Cu on the Ag site (Cu_Ag) (site 1 of 3) in SrAg₆As₂ (space group No. 123) (on 1 of 24 sublattice sites) was studied in WC, where its DOS near E_F (about ±0.4 eV) equals 0.315 states/eV per atom. The (110) surface of SnPtO4 (space group I41md) (4.6 Å film) was studied in HSE06 hybrid DFT, where its ionization energy equals 7.8 eV. Pd₂PtZn₂O₈ (space group No. 12) was studied in GGA-PBEsol, where its mixing energy relative to Pd₃Zn₂O₈ and Pt₃Zn₂O₈ in the C2/m structure equals -1.342 meV atom⁻¹. Within GGA-PBEsol, LuGaB₂O₆ (space group No. 148) is found to have a G_H of 82.71 GPa, an aggregate Young's modulus Y (VRH) of 214.8 GPa, a single-crystal elastic constant C11 of 354.3 GPa and a single-crystal elastic constant C12 of 138.6 GPa.